Crystal; Space group; System; Theory; Remark; Result
Y₂SbSe; R3̄m; same cell size and shape as Sc₂SbSe; r2SCAN; -; "density of states N(E) averaged over approximately EF ± 0.2 eV 0.322 states/eV per atom; average Fermi velocity 7.325 10⁵ m/s"
MnAs₂; Pnnm; -; PBEsol; -; "density of states N(E) averaged over approximately EF ± 0.2 eV 0.379 states/eV per atom; spin polarisation in the vicinity of the Fermi level -96.53 %; maximum site-projected spin moment 1.048 Bohr magnetons"
MoGeSi; I4mm; -; PBEsol; -; "density of states N(E) averaged over approximately EF ± 0.2 eV 0.125 states/eV per atom; G_VRH 168.2 GPa; VRH-averaged elastic modulus E 393.5 GPa; direction-averaged ωp 2.284 eV; intraband plasma frequency ωp (E ∥ ab) 2.111 eV; free-carrier plasma energy in the c direction 2.594 eV"
IrPd₅As; P4/mmm; -; MS-B86bl; -; "density of states N(E) averaged over approximately EF ± 0.2 eV 1.004 states/eV per atom; spin polarisation in the vicinity of the Fermi level -34.02 %; maximum site-projected spin moment 0.812 Bohr magnetons"
TaHf₂S₂Se₄; P3m1; -; r2SCAN; -; density of states N(E) averaged over approximately EF ± 0.2 eV 0.264 states/eV per atom
Zr2MoPt; Fm-3m; -; PBEsol+SOC; -; "density of states N(E) averaged over approximately EF ± 0.2 eV 0.435 states/eV per atom; average Fermi velocity 4.047 10⁵ m/s"
Mo₄CoP; I422; same cell size and shape as Ta₄CoP; PBEsol; -; "density of states N(E) averaged over approximately EF ± 0.2 eV 1.113 states/eV per atom; direction-averaged ωp 2.463 eV; intraband plasma frequency ωp (E ∥ ab) 2.433 eV; free-carrier plasma energy in the c direction 2.523 eV; orientation-averaged ρλ product 17.35 10⁻¹⁶ Ω m²; bulk resistivity × MFP, basal plane 17.81 10⁻¹⁶ Ω m²"
HfPdIn; Cmcm; -; AM05; -; density of states N(E) averaged over approximately EF ± 0.2 eV 0.584 states/eV per atom
ZnSi; R3̄m; same cell size and shape as ZnAl; r2SCAN+D3(BJ)-ATM; -; density of states N(E) averaged over approximately EF ± 0.2 eV 0.369 states/eV per atom
La4Cr4SeS; C2/m; -; PBEsol; "not the ground state; doubtful"; "density of states N(E) averaged over approximately EF ± 0.2 eV 0.912 states/eV per atom; G_VRH 34.83 GPa; VRH-averaged elastic modulus E 91.93 GPa; νH 0.320; polycrystalline longitudinal sound velocity 4.505 km s⁻¹; shear sound speed (polycrystalline) 2.319 km s⁻¹"
Hf₃Co₄Zn; R3̄m; -; LDA; -; "density of states N(E) averaged over approximately EF ± 0.2 eV 0.784 states/eV per atom; spin polarisation in the vicinity of the Fermi level 4.33 %; maximum site-projected spin moment 0.450 Bohr magnetons"
WInO₄; Cmmm; (001) in-plane biaxial strain of +2%; HSE06; doubtful: the k-mesh, or the interpolation on it, may be too coarse; density of states N(E) averaged over approximately EF ± 0.2 eV 0.081 states/eV per atom
Ga₂Sb; P6₃/mmc; +2.4% strain applied along the [0001] axis; HSE06; -; "density of states N(E) averaged over approximately EF ± 0.2 eV 0.310 states/eV per atom; tension-positive uniaxial stress 2.302 GPa"
Zr₅TaIr₂; P4̄m2; same cell size and shape as Ti₅TaIr₂; AM05; -; density of states N(E) averaged over approximately EF ± 0.2 eV 0.856 states/eV per atom
TaAu₃Al₂; P4/mmm; -; PBEsol; -; "density of states N(E) averaged over approximately EF ± 0.2 eV 0.326 states/eV per atom; G_VRH 32.09 GPa; VRH-averaged elastic modulus E 90.38 GPa; elastic constant C11 209.8 GPa; elastic constant C12 133.2 GPa; elastic constant C13 158.4 GPa"
Heusler HfCo₂Ga; -; -3% strain along [111], no Poisson relaxation; revTPSS; -; "density of states N(E) averaged over approximately EF ± 0.2 eV 0.344 states/eV per atom; average Fermi velocity 3.919 10⁵ m/s; spin polarisation in the vicinity of the Fermi level 92.89 %; maximum site-projected spin moment 0.599 Bohr magnetons"
TiIn3; I4/mmm; -; r2SCAN-L; -; "density of states N(E) averaged over approximately EF ± 0.2 eV 0.538 states/eV per atom; average Fermi velocity 4.302 10⁵ m/s"
HfZr3C4; Pm-3m; on the lattice of HfNb3C4; r2SCAN; -; density of states N(E) averaged over approximately EF ± 0.2 eV 0.116 states/eV per atom
AlSb (aluminium antimonide); P6₃/mmc; -; WC; -; "density of states N(E) averaged over approximately EF ± 0.2 eV 0.377 states/eV per atom; average Fermi velocity 7.804 10⁵ m/s"
CaCuPN; P4/nmm; -; r2SCAN; -; density of states N(E) averaged over approximately EF ± 0.2 eV 0.175 states/eV per atom
TiNbCoSi₂; I4̄m2; at 7.5 gigapascals; WC; -; "density of states N(E) averaged over approximately EF ± 0.2 eV 0.877 states/eV per atom; spin polarisation in the vicinity of the Fermi level 7.42 %; maximum site-projected spin moment 1.014 Bohr magnetons"
Ba2Ir2RhAuB4; C222; -; r2SCAN+rVV10; -; density of states N(E) averaged over approximately EF ± 0.2 eV 0.333 states/eV per atom
Na₂Ga₂S₃Se; R3m; -; rVV10; -; density of states N(E) averaged over approximately EF ± 0.2 eV 0.771 states/eV per atom
W2CuRh; Pmm2; -; HSE06; -; "density of states N(E) averaged over approximately EF ± 0.2 eV 0.475 states/eV per atom; average Fermi velocity 5.545 10⁵ m/s"